Simulation summary

Task: estimate the r2SCAN result for Y-doped antipolar orthorhombic Pbca HfO₂ with 6.25% Y on the cation sites and 1.56% charge-compensating O vacancies on the O sites (coherent with the (001) plane of the polar phase at -2% biaxial strain, in its own most stable orientation, one SQS supercell (Hf₃₀Y₂O₆₃)) (remark: not checked against measurements).
Answer: min(apc, bpc, cpc) 4.945 Å, intermediate edge length of the pseudocubic cell 5.156 Å and longest pseudocubic lattice constant 5.260 Å

Q: What does r2SCAN give for lanthanum-substituted tetragonal HfO₂ (P42/nmc) with a cation doping level of 6.25%, a compensating vacancy concentration of 1.56% of O sites and sequential dopant filling of adjacent cation layers parallel to (010) of the ferroelectric phase (no applied stress or strain, modeled with a Hf₃₀La₂O₆₃ cell) (remark: not checked against measurements; the tetragonal cell is distorted, and is tetragonal only on average)?
A: The min(apc, bpc, cpc) is 5.121 Å, the intermediate edge length of the pseudocubic cell is 5.138 Å and the longest pseudocubic lattice constant is 5.166 Å.

Q: What does r2SCAN give for Ce-substituted HfO₂ with the tetragonal P42/nmc structure and an Ce cation fraction of 12.5% (coherent with the (001) plane of the polar phase at -2% biaxial strain, in its own most stable orientation, one SQS supercell (Hf₂₈Ce₄O₆₄)) (remark: not checked against measurements; the tetragonal cell is distorted, and is tetragonal only on average)?
A: The min(apc, bpc, cpc) is 4.983 Å, the intermediate edge length of the pseudocubic cell is 5.183 Å and the longest pseudocubic lattice constant is 5.305 Å.

Task: estimate the LDA result for the polar Pca2₁ phase of HfO₂ with 6.25 cat.% In and compensating vacancies on 1.56% of O sites (coherent with the (111) plane of the polar phase at -2% biaxial strain, in its own most stable orientation, one SQS supercell (Hf₃₀In₂O₆₃)) (remark: not checked against measurements).
Answer: min(apc, bpc, cpc) 4.961 Å, intermediate edge length of the pseudocubic cell 4.979 Å and longest pseudocubic lattice constant 5.146 Å

Q: What does LDA give for (Sr, W) co-doped monoclinic HfO₂ (P21/c) with 6.25% Sr and 6.25% W on the cation sites (unstressed, disorder represented by a single Hf₂₈Sr₂W₂O₆₄ quasirandom cell) (remark: not checked against measurements)?
A: The min(apc, bpc, cpc) is 5.075 Å, the intermediate edge length of the pseudocubic cell is 5.170 Å and the longest pseudocubic lattice constant is 5.218 Å.

Q: What does r2SCAN give for antipolar orthorhombic Pbca Hf₀.₅Zr₀.₅O₂ with 3.12% uncompensated O vacancies on the O sites (coherent with the (111) plane of the polar phase at +2% biaxial strain, in its own most stable orientation, one SQS supercell (Hf₁₆Zr₁₆O₆₂)) (remark: not checked against measurements)?
A: The min(apc, bpc, cpc) is 5.084 Å, the intermediate edge length of the pseudocubic cell is 5.099 Å and the longest pseudocubic lattice constant is 5.295 Å.

Task: estimate the r²SCAN+rVV10 result for tetragonal (P42/nmc) Hf0.5Zr0.5O2 with N on 3.12% of the anion sites and compensating vacancies on 1.56% of the O sites (clamped to the polar phase's (111) plane at 0% biaxial strain, in its own lowest orientation, one quasi-random Hf16Zr16O61N2 cell) (remark: not checked against measurements).
Answer: min(apc, bpc, cpc) 5.072 Å, intermediate edge length of the pseudocubic cell 5.083 Å and longest pseudocubic lattice constant 5.170 Å

Q: What does r2SCAN give for non-polar orthorhombic (Pbcn) HfO2 with Y on 3.12% of the cation sites and V on 3.12% of the cation sites (stress-free, one quasi-random Hf30YVO64 cell) (remark: not checked against measurements)?
A: The min(apc, bpc, cpc) is 4.906 Å, the intermediate edge length of the pseudocubic cell is 5.213 Å and the longest pseudocubic lattice constant is 5.738 Å.

Q: What does LDA give for the polar Pca2₁ phase of Hf₀.₅Zr₀.₅O₂ with 3.12 cat.% Ba and compensating vacancies on 1.56% of O sites (coherent with the (111) plane of the polar phase at +2% biaxial strain, in its own most stable orientation, one SQS supercell (Zr₁₆Hf₁₅BaO₆₃)) (remark: not checked against measurements)?
A: The min(apc, bpc, cpc) is 5.043 Å, the intermediate edge length of the pseudocubic cell is 5.070 Å and the longest pseudocubic lattice constant is 5.259 Å.

Task: estimate the r²SCAN+rVV10 result for La-P co-doped Pbcn HfO₂ (3.12 cat.% La, 3.12 cat.% P) (unstressed, disorder represented by a single Hf₃₀LaPO₆₄ quasirandom cell) (remark: not checked against measurements).
Answer: min(apc, bpc, cpc) 4.955 Å, intermediate edge length of the pseudocubic cell 5.187 Å and longest pseudocubic lattice constant 5.671 Å

Task: estimate the LDA result for polar orthorhombic (Pca21) HfO2 with Gd on 6.25% of the cation sites and compensating vacancies on 1.56% of the O sites (clamped to the polar phase's (111) plane at -2% biaxial strain, in its own lowest orientation, one quasi-random Hf30Gd2O63 cell) (remark: not checked against measurements).
Answer: min(apc, bpc, cpc) 4.972 Å, intermediate edge length of the pseudocubic cell 5.000 Å and longest pseudocubic lattice constant 5.151 Å

Q: What does PBEsol give for the antipolar Pbca phase of ZrO₂ with 3.12% cation-site Al and 1.56% anion-site Cl substitution (unstressed, disorder represented by a single Zr₃₁AlO₆₃Cl quasirandom cell) (remark: not checked against measurements)?
A: The min(apc, bpc, cpc) is 5.020 Å, the intermediate edge length of the pseudocubic cell is 5.078 Å and the longest pseudocubic lattice constant is 5.261 Å.

Task: estimate the r²SCAN+rVV10 result for (Mg, Ta) co-doped monoclinic HfO₂ (P21/c) with 3.12% Mg and 6.25% Ta on the cation sites (unstressed, disorder represented by a single Hf₂₉Ta₂MgO₆₄ quasirandom cell) (remark: not checked against measurements).
Answer: min(apc, bpc, cpc) 5.077 Å, intermediate edge length of the pseudocubic cell 5.170 Å and longest pseudocubic lattice constant 5.253 Å

Task: estimate the PBEsol result for Zn-doped antipolar orthorhombic Pbca Hf₀.₅Zr₀.₅O₂ with 3.12% Zn on the cation sites and 1.56% charge-compensating O vacancies on the O sites (coherent with the (111) plane of the polar phase at +2% biaxial strain, in its own most stable orientation, one SQS supercell (Zr₁₆Hf₁₅ZnO₆₃)) (remark: not checked against measurements).
Answer: min(apc, bpc, cpc) 5.062 Å, intermediate edge length of the pseudocubic cell 5.103 Å and longest pseudocubic lattice constant 5.282 Å

Q: What does r²SCAN+rVV10 give for antipolar o-HfO₂ (Pbca) with 6.25% of cation sites occupied by Sc and 6.25% by V (unstressed, disorder represented by a single Hf₂₈Sc₂V₂O₆₄ quasirandom cell) (remark: not checked against measurements)?
A: The min(apc, bpc, cpc) is 4.963 Å, the intermediate edge length of the pseudocubic cell is 5.029 Å and the longest pseudocubic lattice constant is 5.194 Å.

Q: What does r2SCAN give for the antipolar Pbca phase of ZrO₂ with 3.12% of anion sites occupied by N and 1.56% of O sites left vacant for charge compensation (epitaxially constrained to the polar phase's +2% biaxially strained (001) plane, in its own most stable orientation, Zr₃₂O₆₁N₂ cell) (remark: not checked against measurements)?
A: The min(apc, bpc, cpc) is 4.979 Å, the intermediate edge length of the pseudocubic cell is 5.176 Å and the longest pseudocubic lattice constant is 5.387 Å.